DFT results

aqueous [Sc(SO4)2(H2O)4]⁻, pentagonal bipyramidal, singlet, ligand bound by 3 sulfuryl O; ligand, in any protonation state: sulfate by ωB97M-V/SMD//B3LYP-D4 with no outer waters => lowest Wiberg bond order from Sc to the ligand's sulfuryl O 0.41, highest Wiberg bond order from Sc to the ligand's sulfuryl O 0.55, lowest Sc–OH2 Wiberg bond index 0.30, highest Wiberg bond index (WBI) between Sc and a coordinated water molecule 0.33